DFT results

1. In3NiSr [Fmm2, no. 42]: HSEsol (remark: doubtful) density of states within about 0.4 eV of the Fermi level 0.394 states/eV per atom
2. Pd5NiHf3Mg3 [Cmm2, no. 35], under 16 GPa: GGA-PBEsol density of states within about 0.4 eV of the Fermi level 0.648 states/eV per atom
3. V4NbGe [Cmmm, no. 65]: r²SCAN density of states within about 0.4 eV of the Fermi level 0.944 states/eV per atom, highest zone-centre vibration of the computed cell 310.2 cm⁻¹, energy of mixing from V5Ge and Nb5Ge in the Cmmm structure 57.65 meV/atom
4. Mo3Nb2 [Fmmm, no. 69]: GGA-PBEsol (remark: doubtful: it relaxed to a cell whose proportions differ from the given one's by over 8%) density of states within about 0.4 eV of the Fermi level 0.552 states/eV per atom, highest zone-centre vibration of the computed cell 255.7 cm⁻¹
5. AlTaTi2C2 [P3m1, no. 156]: LDA density of states within about 0.4 eV of the Fermi level 0.335 states/eV per atom
6. RbFrS4 [C2/m, no. 12]: GGA-PBEsol density of states within about 0.4 eV of the Fermi level 0.510 states/eV per atom, highest zone-centre vibration of the computed cell 542.9 cm⁻¹
7. In2Ga4AsP3BiSb [C2, no. 5]: MS0 density of states within about 0.4 eV of the Fermi level 0.055 states/eV per atom
8. ZnAu [P4/nmm, no. 129], keeping the AuAl lattice: r2SCAN+SOC density of states within about 0.4 eV of the Fermi level 0.322 states/eV per atom
9. Bi2Pd8PtNi [C2/m, no. 12], under 1.5 GPa: LDA density of states within about 0.4 eV of the Fermi level 0.902 states/eV per atom
10. Ga2AlN2Sb [P3m1]: r²SCAN density of states within about 0.4 eV of the Fermi level 0.175 states/eV per atom
11. In5P2N2Sb [Cm, no. 8]: r²SCAN density of states within about 0.4 eV of the Fermi level 0.099 states/eV per atom
12. tungsten digermanide [I4/mmm, no. 139]: r²SCAN density of states within about 0.4 eV of the Fermi level 0.223 states/eV per atom
13. indium monobismuthide [P4/nmm, no. 129]: PBEsol+D3 density of states within about 0.4 eV of the Fermi level 0.354 states/eV per atom
14. Ni2Ga2Ge [C2/m]: SOGGA density of states within about 0.4 eV of the Fermi level 0.301 states/eV per atom
15. Pd2Ta [C2/m, no. 12]: mBEEF density of states within about 0.4 eV of the Fermi level 0.556 states/eV per atom
16. IrNiLa2 [Cm, no. 8]: GGA-PBEsol density of states within about 0.4 eV of the Fermi level 1.031 states/eV per atom, highest zone-centre vibration of the computed cell 269.2 cm⁻¹, energy of mixing from LaIr and LaNi in the R-3m structure -46.23 meV/atom
17. vanadium(IV) sulfide [P4_2/mnm, no. 136]: r²SCAN density of states within about 0.4 eV of the Fermi level 0.794 states/eV per atom
18. cubic titanium(IV) carbide: LDA density of states within about 0.4 eV of the Fermi level 0.158 states/eV per atom
19. Ba3Sc2ZrO9 [P-3m1]: GGA-PBEsol density of states within about 0.4 eV of the Fermi level 0.803 states/eV per atom, shear modulus (Hill average) 71.27 GPa, Young's modulus (Hill average) 181.9 GPa, elastic constant C11 225.6 GPa, elastic constant C12 84.32 GPa, elastic constant C13 96.51 GPa
20. Mg5Y [P2/m]: HSE03 density of states within about 0.4 eV of the Fermi level 0.526 states/eV per atom
21. LuLaH4 [P4/nmm, no. 129], superlattice period 2 + 2: PBEsol+SOC density of states within about 0.4 eV of the Fermi level 0.262 states/eV per atom
22. SnNi4Y [Cmmm, no. 65]: HSE density of states within about 0.4 eV of the Fermi level 0.507 states/eV per atom
23. Pt8Ir3Co [C2/m, no. 12]: r²SCAN density of states within about 0.4 eV of the Fermi level 1.147 states/eV per atom, spin polarisation near the Fermi level -2.10 %, largest spin moment on one atom 2.296 μB
24. PtNi2Ba2 [P-3m1, no. 164]: rMS-RPBEl density of states within about 0.4 eV of the Fermi level 0.816 states/eV per atom, energy of mixing from Ba2Ni3 and Ba2Pt3 in the P-3m1 structure -81.16 meV/atom
25. Fe3Ti2Sc [P4/mmm, no. 123]: LDA density of states within about 0.4 eV of the Fermi level 0.880 states/eV per atom
26. Mo2ZrN3 [P4/mmm, no. 123]: HSE density of states within about 0.4 eV of the Fermi level 0.510 states/eV per atom
27. Al3SbTe2 [C2/m, no. 12]: HSE density of states within about 0.4 eV of the Fermi level 0.250 states/eV per atom
28. In2MgRh3 [P-3m1, no. 164]: WC density of states within about 0.4 eV of the Fermi level 0.268 states/eV per atom
29. WC-type molybdenum mononitride: vdW-DF-cx density of states within about 0.4 eV of the Fermi level 0.556 states/eV per atom
30. CrSn2 [I4/mmm]: optB88-vdW density of states within about 0.4 eV of the Fermi level 0.651 states/eV per atom
31. Ga7PBi6 [I-4m2, no. 119]: HSE density of states within about 0.4 eV of the Fermi level 0.056 states/eV per atom
32. GaFe2B2 [P2/m, no. 10]: OFR2 density of states within about 0.4 eV of the Fermi level 0.339 states/eV per atom, spin polarisation near the Fermi level -2.01 %, largest spin moment on one atom 1.431 μB